Calculated properties

Calculations on tetragonal Sr$_4$CdS$_5$ (space group I4/mmm) with r2SCAN yield a frequency of the lowest Γ-point optical mode (negative values denote imaginary frequencies) of -85.01 1/cm, a ⟨ε$_∞$⟩ of 4.968, an isotropically averaged refractive index n(λ → ∞) of 2.229 and an optical anisotropy Δn (n$_e$ − n$_o$) of -0.029.

With r2SCAN, we obtain for orthorhombic La$_2$Ag$_4$ZnIn$_3$ (space group Amm2) (+6.75% shear strain between [100] and [010]) (remark: without LO-TO splitting) a highest optical phonon frequency at Γ of 219 1/cm.

With PBEsol, we obtain for rhombohedral ZnGeN$_2$ (space group R-3m) a m$_e$* of 0.43 mₑ.

With AM05, we obtain for CaNiCu (space group Imma) a density of states within about 0.2 eV of the Fermi energy of 0.357 states/eV per atom.

Calculations on tetragonal Ga$_3$Al$_4$As$_7$ (space group I-4m2) with LC-ωPBE yield a computed E$_g$^dir of 6.249 eV.

With PBEsol, we obtain for cubic Ba$_2$FeTaO$_6$ (space group Fm-3m) (on the lattice of Ba2AlTaO6) a frequency of the lowest Γ-point optical mode (negative values denote imaginary frequencies) of 132.3 1/cm.

With PET-OMat-S (machine-learned potential), we obtain for monoclinic AgCdInSe$_3$ (space group Cm) (remark: without LO-TO splitting) a highest optical phonon frequency at Γ of 206 1/cm.

Calculations on orthorhombic Al$_3$SnCu$_2$ (space group Fmm2) with r²SCAN+SOC yield a V/N of 15.8 A^3/atom.